DFT results

| compound | symmetry | system | theory | remark | μ_Ta in the PAW sphere at defect charge state q = -2 [μ_B] |
|---|---|---|---|---|---|
| ordered GeSe$_{0.25}$S$_{0.75}$ | P$\bar{1}$, No. 2 | Ta$_{\mathrm{Ge}}$ defect, chemically ordered alloy, 2i site, 3 S neighbors, mean bond length 2.44 Å | r2SCAN+rVV10 | the spin is unsure | 0.53 |